HSE06 predicts that Li-doped polar orthorhombic HfO$_{2}$ (Pca2₁) with Li on 6.25% of cation sites and charge-compensating vacancies on 4.69% of O sites (unstressed, one Hf$_{30}$Li$_{2}$O$_{61}$ special quasi-random structure, single-domain, long axis labelled 1, positive 3 along the polarization relative to the fluorite parent phase) (remark: not checked against measurements; uncertain, as one strain is very soft) has a piezoelectric constant d33 of -0.5 pm/V, a piezoelectric constant d31 of 2.1 pm/V, a piezoelectric constant d32 of -3.5 pm/V, a piezoelectric constant d15 of 3.5 pm/V and a piezoelectric constant d24 of 10.1 pm/V.
PBEsol ΔSCF on r2SCAN+rVV10 geometries gives a C atom (bonded to 3 H and C; one of 8 alike) of intact adsorbed Hf(NEt2)4 on Ru(0001), with a quarter layer of O in hcp hollows (2×2) (coverage 0.57 per nm²) (remark: not checked against measurements; the hole is probably overscreened in this small cell; a charge-transfer final state, so the main line may lie higher) a core-level C 1s binding-energy shift (relative to C bonded to 3 H and C in gaseous Hf(NEt2)4, after adding the adsorbate-free surface's work function) of 0.36 eV.
r2SCAN predicts that substitutional In on the Cu site in amorphous Cu$_{50}$Ta$_{50}$ (mean value over the sites sampled) (remark: not checked against measurements; a learned potential made the glass; only 1 site gave a value; sites were chosen for an easy hop of the host's atom) has a binding energy to a neighbouring Cu vacancy (positive if they attract) of -0.08 eV and a barrier to hop into a neighbouring Cu vacancy of 0.87 eV.
PBEsol ΔSCF on HSE06 geometries predicts that a Ga atom (bonded to 3 N at 1.95 to 2.00 Å; 1.9 Å from the defect's centre; 4.1 Å into the GaN from the interface at the N face (000-1) of GaN) at an N vacancy (charge 0; spin moment 1 μB; 3.6 Å into the GaN from the interface at the N face (000-1) of GaN) in a stack of epitaxial Al$_{0.25}$Ga$_{0.75}$N constrained to the in-plane lattice of its GaN(0001) substrate (remark: atoms' shifts narrowly missed their lab check; one small model of the interface; the alloy is an ordered stand-in; includes a move of the unpaired electrons, which photoemission may not show) has a final-state (screening) part of the Ga 2p shift (relative to the mean line inside the GaN without the defect) of -0.58 eV.
harmonic transition-state theory on RPBE//rev-vdW-DF2 predicts that the reaction Rh(hfac)(CO)2* → Rh(CO)2* + hfac* on Rh(111) precovered with 15.9 Zn per nm² (1.57 nm² cell, hfac: hexafluoroacetylacetonate) (remark: may be too fast, as any rise to the separated fragments isn't counted; the reactant is unbound in this method, so this means little) has a log10 of the forward rate constant in s⁻¹ (200 °C) of 8.4, a log10 of the forward rate constant in s⁻¹ (300 °C) of 9.4 and a log10 of the forward rate constant in s⁻¹ (400 °C) of 10.0.
LDA on r2SCAN+rVV10 geometries predicts that a shorted capacitor of polar (Pca21) Hf0.5Zr0.5O2 (001) between Mo(110) electrodes (8 cation planes thick, ordered alloy, bcc Mo strained to fit the film, single domain, polarization counted from cubic fluorite, with Si in place of all the outermost cations at its top interface, polarized toward the top interface) (remark: not checked against measurements; an interface reacted) has an out-of-plane electric field in the film (negative if it opposes the polarization) of -2.9 MV/cm.
r2SCAN gives cerium-doped β-Ga$_{2}$O$_{3}$ (C2/m) at a doping level of 6.3×10²⁰ cm⁻³ (1.67% of the gallium sites) (periodic neutral impurity centers, 6 O in the first coordination shell, pristine r2SCAN lattice vectors, non-SOC calculation) (remark: not checked against measurements; dopant states pin the Fermi level, so the carrier count is an estimate) a shift of the valence band edge on doping (aligned at the host's cores) of -0.009 eV, a spectral weight kept by the valence band edge of 95 %, a share of the valence band edge on Ce of 0.2 %, a spin splitting of the valence band edge (minority minus majority) of 0.001 eV, a shift of the conduction band edge on doping (aligned at the host's cores) of 0.064 eV and a spectral weight kept by the conduction band edge of 96 %.
HSE06 (partly with r2SCAN force constants) + T-matrix and Boltzmann transport gives a Co$_{i}$ center in 4H-SiC in No. 186 (polytype 4H, +1 charge state, 2 unpaired electrons, without free-carrier scattering, defect density 1×10^20 cm^-3) (remark: the same calculation in r2SCAN missed its lab check on dopants that give free carriers; the defect's scattering is probably a little low; leaves out scattering by the defect's spin or reorientation) a mean phonon-defect scattering rate from the force-constant change alone (2 THz) of 0.017 ns⁻¹, a mean phonon-defect scattering rate from the force-constant change alone (3 THz) of 0.095 ns⁻¹, a mean phonon-defect scattering rate from the force-constant change alone (4 THz) of 0.33 ns⁻¹, a mean phonon-defect scattering rate from the force-constant change alone (6 THz) of 2.5 ns⁻¹, a mean phonon-defect scattering rate from the force-constant change alone (8 THz) of 30 ns⁻¹ and a mean phonon-defect scattering rate from the force-constant change alone (12 THz) of 79 ns⁻¹.